Calculated properties

| Formula | Case | Method | Remark | Energy of reaction (final minus initial state) [eV] |
|---|---|---|---|---|
| near-interface C dangling bond with three Si neighbours in SiO2 on the polar 4H-SiC surfaces | 0.8 Å into the 4H-SiC from interface 2, the C face, (000-1), of 4H-SiC against SiO2, total charge 0, reaction: C• + H2 → C-H + H | HISS | one path at one site in one model; the H2 is bound to the site; the released atom ends up bonded, not free; the same calculation in HSE06 missed its lab check | -1.10 |
| N vacancy near the Si3N4/GaN interface, polar faces of GaN | 1.2 Å into the amorphous Si3N4 from interface 1, the Ga face, (0001), of GaN against Si3N4, total charge +2, reaction: H in the N vacancy → the vacancy + H on a nearby anion | HISS | one path at one site in one model; the products have a lower arrangement; not checked against measurements | 0.22 |
| oxygen vacancy near the Si4O5N2/Si(001) interface | 0.3 Å into the amorphous Si4O5N2 from interface 1, total charge 0, reaction: Si-Si + NH3 → Si-NH2 + H-Si | r2SCAN+rVV10 | one path at one site in one model; an end point may not be fully relaxed; not checked against measurements | -0.66 |
| silicon dangling bond with two Si neighbors and one O neighbor, near the interface between Si(001) and Al2O3 | 0.6 Å into the Si from interface 1, the upper (001) face of Si against Al2O3, total charge +1, reaction: Si-H + H in a bond of the channel → bare Si + H2 | r2SCAN | one path at one site in one model; an end point may not be fully relaxed; the path dips below its end; the same calculation in HSE06 missed its lab check | 0.21 |